Simulation summary

According to r²SCAN+rVV10, AgZnGaTe3 [C222] has a mass per unit volume of 5.88 g/cc, a formation energy with respect to competing phases of 22 meV atom⁻¹ and an energy of cohesion of 2.92 eV/atom.
According to r2SCAN, the gallium aluminum nitride GaAlN$_2$ [Pna2$_1$, no. 33] has a mass per unit volume of 4.75 g/cc, a formation energy with respect to competing phases of 2 meV atom⁻¹ and an energy of cohesion of 5.13 eV/atom.
At the r2SCAN level, La4 O18 Si5 Tc1 [P1, no. 1] shows a mass per unit volume of 4.53 g/cc and an energy of cohesion of 6.57 eV/atom.
At the r2SCAN level, the niobium cobalt phosphide Nb$_2$Co$_{12}$P$_7$ [P$\bar{6}$, no. 174] shows a mass per unit volume of 7.85 g/cc, a formation energy with respect to competing phases of -15 meV atom⁻¹, an energy of cohesion of 5.04 eV/atom and a Fermi-level density of states of 0.37 per eV per atom.
According to r²SCAN+rVV10, La5Bi2Sb2 [C2/m] has a mass per unit volume of 6.56 g/cc, a formation energy with respect to competing phases of 128 meV atom⁻¹, an energy of cohesion of 4.69 eV/atom and a Fermi-level density of states of 0.58 per eV per atom.
According to HSE06, the neodymium yttrium chromium oxide Nd$_8$YCr$_7$O$_{24}$ [P$\bar{1}$, no. 2] has a mass per unit volume of 6.94 g/cc and a formation energy with respect to competing phases of 35 meV atom⁻¹.
Experiment gives Cs2SnTe4 (orthorhombic) a density of 5.04 g/cm³ (single crystal, calculated from lattice parameters, X-ray). According to r²SCAN+rVV10, the cesium tin telluride Cs$_2$SnTe$_4$ [Pnma, no. 62] has a mass per unit volume of 5.11 g/cc, a formation energy with respect to competing phases of -9 meV atom⁻¹ and an energy of cohesion of 2.93 eV/atom.
According to r2SCAN, the indium telluride In$_4$Te$_3$ [Pnnm, no. 58] has a mass per unit volume of 6.02 g/cc, a formation energy with respect to competing phases of 13 meV atom⁻¹ and an energy of cohesion of 2.74 eV/atom.
At the r2SCAN level, the Sr-Zn-Ga compound Sr$_3$Zn$_4$Ga$_4$ [Immm, no. 71] shows a mass per unit volume of 5.31 g/cc, a formation energy with respect to competing phases of 29 meV atom⁻¹, an energy of cohesion of 2.47 eV/atom and a Fermi-level density of states of 0.45 per eV per atom.
According to r2SCAN, B2 Cs2 O6 Zr1 [R$\bar{3}$m, no. 166] has a mass per unit volume of 4.49 g/cc, a formation energy with respect to competing phases of -5 meV atom⁻¹ and an energy of cohesion of 6.11 eV/atom.
At the r²SCAN+rVV10 level, Hf3Ni4As4 [Pm] shows a mass per unit volume of 10.34 g/cc, a formation energy with respect to competing phases of 15 meV atom⁻¹, an energy of cohesion of 5.53 eV/atom and a Fermi-level density of states of 0.14 per eV per atom.
According to r²SCAN+rVV10, Al2 Mg2 S3 Te2 [P$\bar{3}$m1, no. 164] has a mass per unit volume of 3.50 g/cc, a formation energy with respect to competing phases of 36 meV atom⁻¹ and an energy of cohesion of 3.97 eV/atom.
At the r2SCAN level, intermetallic Ti3TcZn2 [P-3m1] shows a mass per unit volume of 6.84 g/cc, a formation energy with respect to competing phases of 30 meV atom⁻¹, an energy of cohesion of 4.24 eV/atom and a Fermi-level density of states of 0.72 per eV per atom.
At the r2SCAN level, C27 Cu1 Si26 [F$\bar{4}$3m, no. 216] shows a mass per unit volume of 3.31 g/cc, a formation energy with respect to competing phases of 84 meV atom⁻¹ and an energy of cohesion of 6.33 eV/atom.
According to r²SCAN+rVV10, Al3 Cu1 P2 Se2 [P$\bar{4}$m2, no. 115] has a mass per unit volume of 3.62 g/cc, a formation energy with respect to competing phases of 6 meV atom⁻¹ and an energy of cohesion of 4.21 eV/atom.
At the r²SCAN+U level, Sr3Ca4Co4Ge(PO4)8 [P1] shows a mass per unit volume of 3.76 g/cc and a formation energy with respect to competing phases of 38 meV atom⁻¹.
According to r²SCAN+rVV10, La2OBr2 [P-3m1] has a mass per unit volume of 5.86 g/cc, a formation energy with respect to competing phases of 169 meV atom⁻¹, an energy of cohesion of 5.33 eV/atom and a Fermi-level density of states of 0.05 per eV per atom.
At the r2SCAN level, the tantalum vanadium carbide TaV$_2$C [Cmcm, no. 63] shows a mass per unit volume of 9.71 g/cc, an energy of cohesion of 6.63 eV/atom and a Fermi-level density of states of 0.563 per eV per atom.
At the r2SCAN level, the Nd-Au-Al compound NdAuAl [Pnma, no. 62] shows a mass per unit volume of 9.18 g/cc, a formation energy with respect to competing phases of -16 meV atom⁻¹ and a Fermi-level density of states of 0.71 per eV per atom.
At the r2SCAN level, the Y-Zr-Rh compound YZrRh$_2$ [Fm$\bar{3}$m, no. 225] shows a mass per unit volume of 8.56 g/cc, an energy of cohesion of 5.98 eV/atom and a Fermi-level density of states of 0.757 per eV per atom.
According to r2SCAN, the zinc tantalum oxide Zn$_2$Ta$_2$O$_7$ [C2/m, no. 12] has a mass per unit volume of 6.79 g/cc, a formation energy with respect to competing phases of 101 meV atom⁻¹ and an energy of cohesion of 6.00 eV/atom.
At the r²SCAN+rVV10 level, Cd4Te2SeS [I-42m] shows a mass per unit volume of 5.56 g/cc, a formation energy with respect to competing phases of 26 meV atom⁻¹ and an energy of cohesion of 2.61 eV/atom.
According to r²SCAN+rVV10, Ba(SCN)2 [C2/c] has a mass per unit volume of 2.89 g/cc, a formation energy with respect to competing phases of 142 meV atom⁻¹ and an energy of cohesion of 5.36 eV/atom.
Experimentally, CaMn2O4 (Pbcm) has a density of 4.63 g/cm³ (marokite, calculated from X-ray cell). According to r²SCAN+U, marokite (CaMn$_2$O$_4$) has a mass per unit volume of 4.64 g/cc and a formation energy with respect to competing phases of -47 meV atom⁻¹.